DFT results

Within CCSD(T)//PBE0-D3(BJ), the gas-phase reaction Al(allyl)Me2 → AlMe2 + allyl (remark: not checked against measurements; the program warned about an electronic state) is found to have a bond dissociation enthalpy (BDE) at 298 K of 287.9 kJ/mol.
the gas-phase reaction SiMe3(SiH3) → SiMe3 + SiH3 was studied in ωB97M(2)//PBE0-D3(BJ), where its bond dissociation enthalpy (BDE) at 298 K equals 329.4 kJ/mol.
Within PBE0-D3(BJ), the gas-phase reaction WCl(NH2)5 → WCl(NH2)4 + NH2 (remark: not checked against measurements) is found to have a bond dissociation enthalpy (BDE) at 298 K of 193.5 kJ/mol and an entropy change of the reaction at 298 K and 1 bar of 185 J/(mol K).
the gas-phase reaction Rh(hfac)(CO)2 → Rh(hfac)(CO) + CO (hfac: hexafluoroacetylacetonato) was studied in r²SCAN-D4//PBE0-D3(BJ) (remark: not checked against measurements), where its bond dissociation enthalpy (BDE) at 298 K equals 242.6 kJ/mol.
Within CCSD(T)//PBE0-D3(BJ), the gas-phase reaction SnMe3(SiH3) → SnMe3 + SiH3 is found to have a bond dissociation enthalpy (BDE) at 298 K of 280.7 kJ/mol.
Within PBE0-D3(BJ), the gas-phase reaction Zn(NH2)(NMe2) → Zn(NMe2) + NH2 (remark: not checked against measurements) is found to have a bond dissociation enthalpy (BDE) at 298 K of 340.6 kJ/mol and an entropy change of the reaction at 298 K and 1 bar of 153 J/(mol K).
the gas-phase reaction TeEtCl → TeCl + Et was studied in CCSD(T)//PBE0-D3(BJ) (remark: spin-orbit coupling is treated only roughly), where its bond dissociation enthalpy (BDE) at 298 K equals 218.9 kJ/mol.
Within PBE0-D3(BJ), the gas-phase reaction Co(mmp)3 → Co(mmp)2 + mmp (mmp: 1-methoxy-2-methyl-2-propoxo) (remark: not checked against measurements; a ground state's spin is unsure) is found to have a bond dissociation enthalpy (BDE) at 298 K of 181.5 kJ/mol and an entropy change of the reaction at 298 K and 1 bar of 215 J/(mol K).
Within CCSD(T)//PBE0-D3(BJ), the gas-phase reaction In(NHMe)3 → In(NHMe)2 + NHMe (remark: not checked against measurements) is found to have a bond dissociation enthalpy (BDE) at 298 K of 263.5 kJ/mol.
the gas-phase reaction GaEt3(NHMe2) → GaEt3 + HNMe2 was studied in CCSD(T)//PBE0-D3(BJ), where its bond dissociation enthalpy (BDE) at 298 K equals 91.4 kJ/mol.
the gas-phase reaction Hf(NMe2)3(OEt) → Hf(NMe2)3 + OEt was studied in PBE0-D3(BJ) (remark: not checked against measurements), where its bond dissociation enthalpy (BDE) at 298 K equals 480.7 kJ/mol and its entropy change of the reaction at 298 K and 1 bar equals 170 J/(mol K).
Within ωB97M-V//PBE0-D3(BJ), the gas-phase reaction BiH2Me → BiH2 + Me (remark: not checked against measurements) is found to have a bond dissociation enthalpy (BDE) at 298 K of 202.8 kJ/mol, a free energy change ΔG for the reaction at 298 K, 1 bar of 160 kJ/mol, a free energy change ΔG for the reaction at 500 K, 1 bar of 131 kJ/mol and a free energy change ΔG for the reaction at 700 K, 1 bar of 102 kJ/mol.